amorphous SiO2 with 4.1 OH per nm², C atom (in a molecule with no bond to the surface; bonded to H, O and C) of intact adsorbed MeCHO, coverage 0.69 per nm²
functional: r²SCAN ΔSCF on r²SCAN+rVV10 geometries
remark: its lab check passed, but had no case like this; one small patch, and a learned potential made the glass; the surface is metastable, as it has a lower form; at best metastable, as a reacted form is lower; less sure, as electrons probably drifted into a level that the hole pulls down
core-level C 1s binding energy (from the vacuum level of the adsorbate-free surface, calibrated to one measured line): 294.47 eV